(101) SrCaSi surface (space group Pnma), SrSi termination above Sr; r2SCAN meta-GGA; occupied surface-state energy referenced to the valence band top 0.18 eV; surface LUMO depth below the bulk conduction band minimum 0.11 eV; mean of the two principal surface stresses (tension positive) 0.1 N/m
(110) Mg2NiTa2O8 surface (space group C2/c), O termination above O; r2SCAN+U; occupied surface-state energy referenced to the valence band top 0.19 eV; surface LUMO depth below the bulk conduction band minimum 0.47 eV; mean of the two principal surface stresses (tension positive) 0.3 N/m
FeAsS (space group P21/c), (010) surface, ending in AsS over Fe; r2SCAN meta-GGA; occupied surface-state energy referenced to the valence band top 0.52 eV; mean of the two principal surface stresses (tension positive) 0.4 N/m
(21-34) Y3InO6 surface (space group R-3), Y2O2 termination above O; r2SCAN meta-GGA; occupied surface-state energy referenced to the valence band top 0.84 eV; surface LUMO depth below the bulk conduction band minimum 0.64 eV; mean of the two principal surface stresses (tension positive) 0.3 N/m
Ba8Al10O5(BO3)12 (space group P-1), (010) surface, ending in half a plane of Ba2O2 over half a plane of Ba2O2 and B; r2SCAN meta-GGA; occupied surface-state energy referenced to the valence band top 0.71 eV; surface LUMO depth below the bulk conduction band minimum 1.07 eV; mean of the two principal surface stresses (tension positive) 1.2 N/m
LiZn(CO3)(OH) (space group Pmn21), (010) surface, ending in O over Zn; r2SCAN meta-GGA; occupied surface-state energy referenced to the valence band top 0.81 eV; mean of the two principal surface stresses (tension positive) 0.0 N/m
(210) cubic perovskite barium stannate surface, a half layer of BaO termination above SnO2; r2SCAN meta-GGA; occupied surface-state energy referenced to the valence band top 0.13 eV; mean of the two principal surface stresses (tension positive) 0.4 N/m
(11-1) C6H8CdN10O4 surface (space group C2/c), H (out of NH) termination above H (out of CH), N (out of ON), Cd, O (out of ON), C (out of CH), CO, N (out of NH) and NH2; r2SCAN+rVV10; occupied surface-state energy referenced to the valence band top 0.39 eV; surface LUMO depth below the bulk conduction band minimum 0.40 eV; mean of the two principal surface stresses (tension positive) -0.1 N/m
BaAgSeF (space group P4/nmm), (102) surface, ending in AgF over Se; r2SCAN meta-GGA; occupied surface-state energy referenced to the valence band top 0.31 eV; mean of the two principal surface stresses (tension positive) 0.5 N/m
(010) Ba2MnO3 surface (space group C2/c), 2 Ba termination above 2 O; r2SCAN+U; occupied surface-state energy referenced to the valence band top 0.34 eV; mean of the two principal surface stresses (tension positive) 1.4 N/m
(100) AgMo3O6(PO4)2 surface (space group P21/m), Ag termination above O; r2SCAN+U; occupied surface-state energy referenced to the valence band top 0.15 eV; mean of the two principal surface stresses (tension positive) -0.2 N/m
calcium hexaaluminate (CaAl12O19) (space group P63mc), (10-10) facet, Ca (out of CaAl6O2) termination above O, a half layer of O, Al6O2 (out of CaAl6O2) and 2 O; r2SCAN meta-GGA; occupied surface-state energy referenced to the valence band top 0.22 eV; surface LUMO depth below the bulk conduction band minimum 1.09 eV; mean of the two principal surface stresses (tension positive) 2.9 N/m